According to DFT (PBEsol), the (101) facet of tetragonal Ta$_4$Pt$_5$Zn (space group P4/mmm) (11.1 Å film) has a mean density of states in a window of roughly ±0.2 eV centred on E$_F$ of 0.671 states/eV per atom.
At the DFT (r2SCAN) level, Hf substituting for Zr in ZrMnP (space group Pnma) (12.5% Hf) shows a mean density of states in a window of roughly ±0.4 eV centred on E$_F$ of 0.404 states/eV per atom, a spin polarization ratio near the Fermi energy of -9.01 %, a total magnetization of the cell of 17.41 μB and a largest on-site spin moment of 2.632 μB.
According to r2SCAN+rVV10+SOC, the point defect $\mathrm{Pd_{Pt}}$ (8-fold site) in monoclinic Pt$_2$Te (space group C2/m) (1 in 24) has a mean density of states in a window of roughly ±0.4 eV centred on E$_F$ of 0.447 states/eV per atom.
At the DFT (r2SCAN) level, tetragonal TiNbPt$_6$ (space group P4/mmm) shows a mean density of states in a window of roughly ±0.4 eV centred on E$_F$ of 1.004 states/eV per atom.